Calculated properties

formula & symmetry & functional & remark & result & expt. \\
\hline
Ca1 H4 N12 P6 & Cmce & HSE06 & - & electronic contribution to the dielectric constant 3.59; optical index n 1.89; optical birefringence 0.069; sub-bandgap reflectance 0.095; electronic polarizability α$_e$ 26.1 Å³ per formula unit & - \\
Ga1 Nd3 O6 & Cmc2$_1$ & r²SCAN & - & electronic contribution to the dielectric constant 4.00; phonon contribution to the static permittivity 10.2; optical index n 2.00; optical birefringence 0.031; sub-bandgap reflectance 0.111; electronic polarizability α$_e$ 17.8 Å³ per formula unit & - \\
O4 Sn1 V1 & I4$_1$md & HSE06 & - & electronic contribution to the dielectric constant 5.41; optical index n 2.33; optical birefringence 0.051; sub-bandgap reflectance 0.159; electronic polarizability α$_e$ 9.35 Å³ per formula unit & - \\
Bi1 F6 Sc1 & R$\bar{3}$ & HSE06 & - & electronic contribution to the dielectric constant 2.30; optical index n 1.52; optical birefringence 0.015; sub-bandgap reflectance 0.042; electronic polarizability α$_e$ 10.2 Å³ per formula unit & - \\
Ba2OSe & P4/nmm & HSE06 & - & electronic contribution to the dielectric constant 4.39; optical index n 2.10; optical birefringence 0.043; sub-bandgap reflectance 0.125; electronic polarizability α$_e$ 14.7 Å³ per formula unit & - \\
Cl6 Cs2 Ho1 Na1 & Fm$\bar{3}$m & HSE06 & - & electronic contribution to the dielectric constant 2.67; optical index n 1.63; optical birefringence 0.000; sub-bandgap reflectance 0.058; electronic polarizability α$_e$ 25.5 Å³ per formula unit & - \\
Se2 Te1 & R$\bar{3}$m & HSE06 & - & electronic contribution to the dielectric constant 15.9; optical index n 3.98; optical birefringence 1.983; sub-bandgap reflectance 0.358; electronic polarizability α$_e$ 18.2 Å³ per formula unit & - \\
Al3 In1 Sb4 & P$\bar{4}$3m & r2SCAN and r2SCAN+rVV10 & - & electronic contribution to the dielectric constant 11.0; phonon contribution to the static permittivity 1.49; optical index n 3.32; optical birefringence 0.000; sub-bandgap reflectance 0.288; electronic polarizability α$_e$ 44.7 Å³ per formula unit & - \\
Bi1 Sb3 Te6 & P2$_1$/m & r2SCAN and r2SCAN+rVV10 & - & electronic contribution to the dielectric constant 22.7; phonon contribution to the static permittivity 43.2; optical index n 4.76; optical birefringence 1.124; sub-bandgap reflectance 0.426; electronic polarizability α$_e$ 72.8 Å³ per formula unit & - \\
Sr3MgGe2O8 & C2/c & r²SCAN & - & electronic contribution to the dielectric constant 3.23; phonon contribution to the static permittivity 12.3; optical index n 1.80; optical birefringence 0.033; sub-bandgap reflectance 0.081; electronic polarizability α$_e$ 19.3 Å³ per formula unit & - \\
double perovskite NaBa$_2$IO$_6$ & - & HSE06 & - & electronic contribution to the dielectric constant 3.28; optical index n 1.81; optical birefringence 0.000; sub-bandgap reflectance 0.083; electronic polarizability α$_e$ 15.0 Å³ per formula unit & - \\
TlSmS2 & R-3m & HSE06 & - & electronic contribution to the dielectric constant 6.39; optical index n 2.53; optical birefringence 0.081; sub-bandgap reflectance 0.187; electronic polarizability α$_e$ 16.5 Å³ per formula unit & - \\
Mo1 Nb1 O4 & Cmmm & PBEsol+U & has imaginary modes & electronic contribution to the dielectric constant 7.09; optical index n 2.66; optical birefringence 0.511; sub-bandgap reflectance 0.206; electronic polarizability α$_e$ 11.4 Å³ per formula unit; highest polar longitudinal optical phonon frequency 791 cm^-1 & - \\
C6 Cu1 Fe1 N6 Rb2 & I4/mmm & r2SCAN and HSE06 & has imaginary modes & electronic contribution to the dielectric constant 2.77; optical index n 1.66; optical birefringence 0.049; sub-bandgap reflectance 0.062; electronic polarizability α$_e$ 24.2 Å³ per formula unit; highest polar longitudinal optical phonon frequency 2171 cm^-1 & - \\
F1 N1 Zn2 & Pna2$_1$ & r²SCAN & - & electronic contribution to the dielectric constant 3.38; phonon contribution to the static permittivity 4.33; optical index n 1.84; optical birefringence 0.053; sub-bandgap reflectance 0.087; electronic polarizability α$_e$ 6.84 Å³ per formula unit & - \\
Ba1 F5 I1 Pb2 & P4/nmm & HSE06 & - & electronic contribution to the dielectric constant 3.69; optical index n 1.92; optical birefringence 0.129; sub-bandgap reflectance 0.100; electronic polarizability α$_e$ 20.7 Å³ per formula unit & - \\
Al1 B2 O6 Sc1 & R$\bar{3}$ & HSE06 & - & electronic contribution to the dielectric constant 3.23; optical index n 1.80; optical birefringence 0.075; sub-bandgap reflectance 0.081; electronic polarizability α$_e$ 9.09 Å³ per formula unit & - \\
cubic perovskite CsCdBr3 & Pm-3m & HSE06 & - & electronic contribution to the dielectric constant 3.65; optical index n 1.91; optical birefringence 0.000; sub-bandgap reflectance 0.098; electronic polarizability α$_e$ 18.6 Å³ per formula unit & CsCdBr3 (hexagonal, P63/mmc): refractive index 1.76 (at 1000 nm) \\
Mg2 O12 Zr5 & P$\bar{1}$ & r²SCAN & - & electronic contribution to the dielectric constant 4.37; phonon contribution to the static permittivity 19.9; optical index n 2.09; optical birefringence 0.062; sub-bandgap reflectance 0.124; electronic polarizability α$_e$ 28.1 Å³ per formula unit & - \\
La1 N4 P1 Zn2 & I$\bar{4}$2m & HSE06 & - & electronic contribution to the dielectric constant 5.81; optical index n 2.41; optical birefringence 0.098; sub-bandgap reflectance 0.171; electronic polarizability α$_e$ 14.0 Å³ per formula unit & - \\
F6 K1 Ru1 & R$\bar{3}$m & r2SCAN and HSE06 & has imaginary modes & electronic contribution to the dielectric constant 2.31; optical index n 1.52; optical birefringence 0.029; sub-bandgap reflectance 0.043; electronic polarizability α$_e$ 8.66 Å³ per formula unit; highest polar longitudinal optical phonon frequency 712 cm^-1 & - \\
Ga1 Ho3 O6 & Cmc2$_1$ & r²SCAN & - & electronic contribution to the dielectric constant 3.86; phonon contribution to the static permittivity 9.37; optical index n 1.97; optical birefringence 0.039; sub-bandgap reflectance 0.106; electronic polarizability α$_e$ 15.1 Å³ per formula unit & - \\
SrLaPS & R3m & HSE06 & - & electronic contribution to the dielectric constant 6.86; optical index n 2.62; optical birefringence 0.195; sub-bandgap reflectance 0.200; electronic polarizability α$_e$ 17.5 Å³ per formula unit & - \\
O9 Ti3 V2 & C2/c & r2SCAN+U and HSE06 & - & electronic contribution to the dielectric constant 5.91; phonon contribution to the static permittivity 40.3; optical index n 2.43; optical birefringence 0.105; sub-bandgap reflectance 0.174; electronic polarizability α$_e$ 21.5 Å³ per formula unit & - \\